Simulation summary

Compound & Symmetry & Case & Functional & Result \\
\hline
(111)-oriented silicon with a mixed monolayer (⅓ I, ⅔ CH$_{3}$) under an applied strain of +1.5% & - & - & DFT (PBEsol) & ΔE$_{graft}$ -0.0288 eV per site \\
Ba$_{2}$ThC$_{6}$ & C2/m & (112) facet & r2SCAN+rVV10 & work function φ 2.11 eV \\
Na3B2H6(BH4) & Pm & - & DFT (r2SCAN) & mean atomic volume 10.3 Å³/atom \\
AgNiNb$_{2}$Se$_{6}$ & R3m & - & r2SCAN+rVV10 & net magnetic moment μ 0.00 μB per atom \\
PbBi$_{2}$Nb$_{2}$O$_{9}$ & I4/mmm & - & r2SCAN+rVV10 & enthalpy of formation -2.19 eV atom⁻¹ \\
Cs$_{3}$ScCl$_{6}$ & P2$_{1}$/c & treated as non-magnetic & r2SCAN+rVV10 & enthalpy of formation -2.45 eV atom⁻¹ \\
4H-SiC with boron doping of 10^16.5 cm⁻³ for a growth temperature of 2200 °C and an anion share of 1 & - & - & VASP (PBEsol) & log10 hole carrier concentration (cm-3) 16.31; acceptor ionisation energy 0.160 eV; log10 concentration at the solubility limit (at./cm³) 20.15; μ − μ$_{sat}$ -2.00 eV \\
HgSb$_{2}$F$_{12}$ & R-3 & (0001) facet & r2SCAN+rVV10 & ionisation potential from a semi-local functional 11.03 eV; EA (semi-local DFT) 7.35 eV \\
LaPtH & Cmcm & (111) facet & r2SCAN+rVV10 & surface energy σ 1.00 J m⁻² \\
1T-LiTiS2 & P-3m1 & (10-10) surface & DFT (PBE) & surface energy σ 0.57 J m⁻² \\
CaIn2O2Cl4 & C2/m & - & DFT (r2SCAN) & electron effective mass for density of states calculations 0.46 mₑ; smallest principal value of the conduction-band effective mass tensor 0.38 mₑ; effective electron mass m$_{n}$* in the direction of largest mass 0.57 mₑ; vertical energy gap from the conduction band edge to the next band up 1.88 eV; hole density-of-states effective mass 26.48 mₑ; smallest principal effective mass of holes 8.59 mₑ \\
Ca$_{2}$BiBr & R-3m & - & hybrid DFT (HSE06) & calculated minimum direct band gap 1.08 eV \\
UFeB$_{4}$ & Cmmm & - & DFT (r2SCAN) & enthalpy of formation -0.50 eV atom⁻¹ \\
Sc$_{4}$C$_{2}$PI & P-6m2 & - & r2SCAN+rVV10 & net magnetic moment μ 0.00 μB per atom \\
BiGaO$_{3}$ & R-3 & - & r2SCAN+rVV10 & hydrogenic donor ionization energy E$_{D}$ 211.77 meV; effective donor Bohr radius a$_{D}$ 3.6 Å; static permittivity ε$_{s}$ in the screened Coulomb potential of a point charge 9.7 \\
C-polar 3C-SiC(111) surface with CH$_{3}$, CN and H coverages of 1/3 ML each at a strain of +0.8% & - & - & DFT (PBEsol) & ΔE$_{graft}$ 0.381 eV per site \\
LiReO$_{2}$F$_{4}$ & P-42$_{1}$m & - & r2SCAN+rVV10 & single-particle level of the hole polaron measured from the VBM 3.03 eV; self-trapping energy E$_{ST}$ of a hole 1.04 eV; hole polaron hopping barrier 0.34 eV \\
K2CuScCl6 & R3 & - & rev-vdW-DF2 & enthalpy of formation -1.90 eV atom⁻¹ \\
half-Heusler ScPtSb & F-43m & - & DFT (r2SCAN) & net magnetic moment μ 0.00 μB per atom \\
In2ThBr6 (indium thorium bromide) & C2/c & - & r2SCAN+rVV10 & volumetric mass density 5.49 g/cm3; decomposition energy (negative if stable) -2 meV per atom; cohesive energy E$_{c}$ 3.71 eV atom⁻¹ \\
RbBeVO4 & F-43m & - & PBE0 & enthalpy of formation -2.58 eV atom⁻¹ \\
Pd$_{2}$Pt$_{2}$Se & Cmcm & - & DFT (r2SCAN) & mean atomic volume 17.7 Å³/atom \\
KLa3Sb2 & P4/nmm & (001) surface & DFT (PBE) & surface energy σ 0.12 J m⁻² \\
Cu$_{2}$O:Li ([Li] = 10^15.2 cm⁻³, growth temperature 650 °C, anion share 1) & - & - & our DFT code (r2SCAN) & log₁₀(compensating charge density/cm⁻³) 14.23 \\